AgAu$_{2}$Se$_{4}$V [P-42m, tetragonal] by rSCAN (remark: doubtful: the cell and its end members may not have kept one structure) => alloy formation enthalpy from the P-43m parent compounds Au$_{3}$VSe$_{4}$ and Ag$_{3}$VSe$_{4}$ -0.029 meV atom⁻¹